Simulation summary

According to TASK, hydrogen interstitial near the heterointerface of an amorphous Al$_{2}$O$_{3}$ film on amorphous SiO$_{2}$ (0.7 Å into the amorphous SiO2 from interface 1, bonded to 1 O at charge +1, bonded to 2 Al at charge -1) (remark: one site in one model; a metastable level in HSE06; its depth differs with its charge; the same calculation in HSE06 missed its lab check) has a transition level above valence band of amorphous Al2O3 (0/-1) of 1.18 eV.